First-principles data

r²SCAN+rVV10 gives the reaction Ru(EtCp)2 → C14H17Ru* + H* (by C-H scission; Ru(EtCp)2 = bis(ethylcyclopentadienyl)ruthenium) at a full inhibitor layer of FC6H4NH2 (bound by FC6H4NH2 → C6H5NF* + ½ H2; 2.5 per nm²) on bare (0001) face of ruthenium (cell footprint 1.57 nm²) a Bader charge on the reacting C atom in the transition state of -0.18 e and a Bader charge on the reacting H atom in the transition state of -0.07 e.